InGaZnO<sub>4</sub> (amorphous, low density, 4.75 g/cm³), O atom (bonded to 1 In, 1 Ga and 1 Zn; 3.63 Å from the defect) at interstitial H (charge -1; as a hydroxyl; nearest metals Ga at 2.4 Å, In at 2.5 Å, Zn at 2.7 Å, In at 2.9 Å and In at 3.0 Å)
functional: HSE06 on r2SCAN geometries
remark: such values missed their lab check; a learned potential made the glass; metals trap two of the electrons, and in HSE06 such forms are almost never as stable as charge +1
C_Q(¹⁷O): 4.09 MHz